Crystal & Symmetry & System & Functional & Remark & Weakest principal silicon-29 hyperfine coupling [MHz] & Intermediate-magnitude principal value of the ²⁹Si hyperfine tensor [MHz] & ²⁹Si HF tensor principal value A$_{ii}$ (largest in magnitude) [MHz] \\
\hline
4H-SiC & P6$_{3}$mc & tantalum replacing silicon, 4H polytype, charge 0, spin 1/2, on the quasi-cubic site of Si, about C1 symmetry, nucleus: Si with 4 C at 1.85 to 1.89 Å, 3.18 Å from the atom with the most spin, mean of 2 alike & HSE06 & not fully relaxed; the isotropic part lacks core polarization & -28.1 & -28.4 & -32.9 \\
Si & - & interstitial manganese atom adjacent to gallium on a lattice site, charge +1, spin 5/2, about C3v symmetry, nucleus: Si with 3 Si at 2.35 to 2.40 Å, 1 Ga at 2.49 Å and 1 Mn at 2.71 Å, 2.71 Å from the atom with the most spin, mean of 3 alike & HSE06 & the isotropic part lacks core polarization & -3.59 & -4.14 & -8.62 \\
low quartz (SiO$_{2}$) & - & gallium replacing silicon adjacent to aluminum replacing silicon, charge -1, spin 1/2, about C1 symmetry, nucleus: Si with 4 O at 1.58 to 1.62 Å, 3.4 Å from the atom with the most spin & HSE06 & the isotropic part lacks core polarization & 0.21 & 1.31 & 1.39 \\